First-principles data

Al<sub>7</sub>Cu<sub>5</sub>Y (space group Imm2); DFT (r2SCAN); yttrium electric field gradient (V<sub>zz</sub>) 0.24 ×10²¹ V/m²; quadrupole asymmetry parameter for yttrium 0.52